| Compound | Symmetry | Case | Functional | Remark | Result |
|---|---|---|---|---|---|
| V5S8 | C2/m | - | DFT (LDA) | doubtful: the moment doesn't fit the electron count, so bands are partly filled on this k-mesh | calculated energy gap between occupied and unoccupied states 0.000 eV |
| In3Ga2As2Sb3 | Imm2 | - | OFR2 | - | calculated energy gap between occupied and unoccupied states 0.000 eV |
| Ag3AuSe2 | I4_132 | Mg on the Au site (Mg(Au)), 1 in 4 | TPSS | - | calculated energy gap between occupied and unoccupied states 0.000 eV |
| YbMnSb2 | P4/nmm | Pb substituting for Sb (8-fold site), 1 in 16 | DFT-r2SCAN | - | calculated energy gap between occupied and unoccupied states 0.000 eV |
| HgZnSeTe | P1 | Al on the Zn site (Al(Zn)) (next to 2 Se and 2 Te), 1 in 8 | DFT (LDA) | - | calculated energy gap between occupied and unoccupied states 0.000 eV |
| In6GaPAs6 | Imm2 | neutral As vacancy (V(As)) (site 1 of 6), 28-atom cell | TM | - | calculated energy gap between occupied and unoccupied states 0.000 eV |
| hexagonal delafossite ScCuO2 | - | Fe on the Sc site (Fe(Sc)), 1 in 8 | WC | - | calculated energy gap between occupied and unoccupied states 0.655 eV |
| LiRuBi2O6 | R3 | neutral Bi vacancy (V(Bi)) (site 1 of 2), 30-atom cell | N12-SX | not the ground state | calculated energy gap between occupied and unoccupied states 0.000 eV; total spin moment per cell 5.999 μ_B; largest on-site spin moment 1.764 μ_B |
| SrZnBiF | P4/nmm | Ge on the Bi site (Ge(Bi)), 1 in 8 | DFT-PBEsol | - | calculated energy gap between occupied and unoccupied states 0.000 eV |
| InAl4N2P3 | R3m | - | optB88-vdW | - | calculated energy gap between occupied and unoccupied states 0.000 eV |
| Sr6SeTe5 | C2/m | Bi on the Te site (Bi(Te)) (site 1 of 3), 1 in 15 | evGW0@r2SCAN | - | calculated energy gap between occupied and unoccupied states 1.139 eV |
| GeSi8C | Cm | neutral C vacancy (V(C)), 60-atom cell | DFT-HSE06 | - | calculated energy gap between occupied and unoccupied states 0.000 eV |